- tetragonal Sr2Pd3InGa4 [P-4m2, tetragonal]: r2SCAN unscreened plasma energy of the conduction electrons 4.73 eV, smallest principal Drude plasma energy ħω_p 3.08 eV, lowest bulk plasmon energy 12.14 eV, −ε′/ε″ (633 nm) 0.93, solar absorptance of an opaque sample 31 %, T_lum (film thickness 10 nm) 36 %